First-principles data

When the neutral N interstitial (N_i) in hcp Pd (P63/mmc) (periodic cell with 36 atoms) is calculated with DFT-PBEsol, the largest displacement of a host atom is 0.068 angstrom.